Calculated properties

At the r²SCAN level, monoclinic Mn2V2Se3S3 in Pm (remark: doubtful: the result may have an error that comes from the set-up or the analysis) shows a mean first-shell distance at the Mn site of 2.597 Å. At the HSE level, monoclinic H8Mn3P2O12 in P2_1/c (remark: not the ground state) shows a mean first-shell distance at the Mn site of 2.192 Å.